Calculations on the Mn-doped Σ9 (114)[11̄0] symmetric tilt grain boundary in fcc Rh (substituting for Rh, 0.82 solute atoms per nm²) with LDA yield a magnetic moment of the Mn solute of 3.41 μB.
With PBEsol, we obtain for the bcc Mo Σ9 (221)[11̄0] symmetrical tilt grain boundary containing Mn (substituting for Mo, 3.36 solute atoms per nm²) (remark: the functionals differ on the solute's moment) a magnetic moment of the Mn solute of 0.00 μB.